Calculated properties

tetragonal Gd2PdAl4Si2 [I4/mmm] by PET-OMat-S (machine-learned potential) → elastic constant C44 50.98 GPa, Poisson's ratio (Hill average) 0.261, longitudinal speed of sound in a polycrystal 5.341 km/s, transverse speed of sound in a polycrystal 3.038 km/s, elastic Debye temperature 375.3 K
tetragonal Ca2Ag5Al2 [P4/mmm] by PET-OMAD-S (machine-learned potential) → elastic constant C44 22.10 GPa, Poisson's ratio (Hill average) 0.406, longitudinal speed of sound in a polycrystal 3.662 km/s, transverse speed of sound in a polycrystal 1.456 km/s, elastic Debye temperature 180.3 K